First-principles data

* N1 O2 Sr1 Ta1(010) slab (Pmc2₁, orthorhombic), 11.5 Å thick layer: PBE electron affinity (EA) 3.65 eV
* Cd5S4Se (Imm2), (100) surface, 4.2 Å film: PBE electron affinity (EA) 3.63 eV
* α-cristobalite silica(001) slab (P4₁2₁2, tetragonal), 5.3 Å thick layer: PBE0@PBE electron affinity (EA) 3.60 eV; vs expt.: SiO2 (phase not stated): electron affinity = 0.9 eV
* Ba2 Cu1 O3(010) slab (Immm, orthorhombic), 8.2 Å thick layer: PBEsol electron affinity (EA) 2.45 eV
* ordered In₀.₅Ga₀.₅Se (P3m1, trigonal), sheet, number of layers: 3: vdW-DF-C09 (remark: doubtful) electron affinity (EA) 4.55 eV
* Ga1 In1 S1 Se1, neutral sulfur-site vacancy (V_S) in a sheet, 36-atom supercell: HSEsol (remark: doubtful) electron affinity (EA) 4.25 eV
* Na3VO4 (I-42m), (100) surface, 10.0 Å film: PBE electron affinity (EA) 2.65 eV
* Mo1 Se1 Te1 (R3m, rhombohedral), sheet, number of layers: 2: LDA (remark: doubtful) electron affinity (EA) 4.86 eV